Simulation summary

When Sr₂TlN in Cmcm is calculated with r2SCAN+rVV10, the colour CIELAB (L*) is 66, the colour CIELAB (a*) is 8, the colour CIELAB (b*) is -4 and the colour CIELAB (C*) is 8.
We ran r²SCAN on Ti6Zn2CN in Fm-3m and found that its colour CIELAB (L*) is 79, its colour CIELAB (a*) is -4, its colour CIELAB (b*) is 2 and its colour CIELAB (C*) is 4.
We ran r²SCAN on Sc2CH2 in P-3m1 and found that its colour CIELAB (L*) is 70, its colour CIELAB (a*) is -11, its colour CIELAB (b*) is 10 and its colour CIELAB (C*) is 15.
When orthorhombic Li<sub>2</sub>CaSi (lithium calcium silicide) in Pmmn is calculated with r²SCAN, the colour CIELAB (L*) is 75, the colour CIELAB (a*) is -4, the colour CIELAB (b*) is 1 and the colour CIELAB (C*) is 4.
We ran r²SCAN on orthorhombic intermetallic NiRh<sub>3</sub>Ga<sub>4</sub> in Fmmm and found that its colour CIELAB (L*) is 73, its colour CIELAB (a*) is 1, its colour CIELAB (b*) is 1 and its colour CIELAB (C*) is 1.
We ran r²SCAN on YPtSn3 in Cmmm and found that its colour CIELAB (L*) is 79, its colour CIELAB (a*) is -1, its colour CIELAB (b*) is 2 and its colour CIELAB (C*) is 2.
When trigonal intermetallic La<sub>2</sub>Ir in P-3m1 is calculated with r2SCAN+rVV10, the colour CIELAB (L*) is 69, the colour CIELAB (a*) is 11, the colour CIELAB (b*) is 7 and the colour CIELAB (C*) is 14.
When tetragonal intermetallic ScPd<sub>12</sub>Bi<sub>3</sub> in P4/mmm is calculated with r²SCAN, the colour CIELAB (L*) is 83, the colour CIELAB (a*) is -1, the colour CIELAB (b*) is 2 and the colour CIELAB (C*) is 2.
We ran r²SCAN on orthorhombic intermetallic Hf<sub>3</sub>Zr<sub>2</sub>In in Cmmm and found that its colour CIELAB (L*) is 78, its colour CIELAB (a*) is 3, its colour CIELAB (b*) is 0.00 and its colour CIELAB (C*) is 3.
When NbCo4Cu in F-43m is calculated with r²SCAN, the colour CIELAB (L*) is 80, the colour CIELAB (a*) is 3, the colour CIELAB (b*) is 1 and the colour CIELAB (C*) is 3.
We ran r²SCAN on orthorhombic intermetallic WMnCo in Imma and found that its colour CIELAB (L*) is 81, its colour CIELAB (a*) is -1, its colour CIELAB (b*) is 0.00 and its colour CIELAB (C*) is 1.
When tetragonal BaCu<sub>4</sub>SbAs<sub>2</sub> in P4/mmm is calculated with r²SCAN, the colour CIELAB (L*) is 66, the colour CIELAB (a*) is 5, the colour CIELAB (b*) is 11 and the colour CIELAB (C*) is 12.